Computed values

With PBE, we obtain for Fe substituting for Co (site 1 of 4) in RuCo (P3m1) (25% Fe) (remark: doubtful) a density of states within about 0.4 eV of the Fermi level of 1.182 states/eV per atom, a spin polarisation near the Fermi level of -7.64 %, a net spin moment of the cell of 3.171 μB and a largest spin moment on one atom of 1.447 μB.
Calculations on a neutral Pt antisite on the Al site (Pt_Al) in D0c AlPt3 (32-site supercell) with PBE yield a density of states within about 0.4 eV of the Fermi level of 0.754 states/eV per atom.